Formula	Space group	Case	Functional	Remark	⁶⁹Ga isotropic hyperfine coupling [MHz]	Dipolar hyperfine coupling T(⁶⁹Ga) (A∥ = A_iso + 2T) [MHz]
wurtzite GaN	-	B–Mn complex (B(Ga)–Mn(Ga)), charge -1, spin 5/2, about C1 symmetry, nucleus: Ga with 4 N at 1.91 to 1.96 Å, 3.25 Å from the atom with the most spin	r2SCAN on HSE06 geometries	the isotropic part lacks core polarization; in a test radical the isotropic part was over 25% off the all-electron value	11.9	0.60
beta-Ga₂O₃	No. 12	Sr atom occupying a Ga lattice site, charge +1, spin 1, on the Ga site with 6 O at a mean 2.00 Å, about Cs symmetry, nucleus: Ga with 4 O at 1.82 to 1.87 Å, 2.9 Å from the atom with the most spin, mean of 2 alike	DD-PBE0 on HSE06 geometries	a lower, rearranged state exists; the isotropic part lacks core polarization	-17.9	-0.38